formula  method  remark  segregation energy from its most stable site in bulk W (negative if bound) [eV]
Cl diffusion along the Σ3 (111)[1-10] symmetric tilt grain boundary in bcc W  DFT-PBEsol  the same calculation in r2SCAN missed its lab check  -2.16